r2SCAN+rVV10 and r2SCAN predicts that CHF2KO4S2 in P2_1/c, monoclinic has an electron Frohlich coupling of 11.3 and a mean longitudinal polar phonon of 41 meV.

r2SCAN+rVV10 and r2SCAN gives pyrite-type MgTe2 in Pa-3 an electron Frohlich coupling of 0.500, an electron polaron binding of 16 meV, an electron polaron mass of 0.54 m_e and a mean longitudinal polar phonon of 31 meV.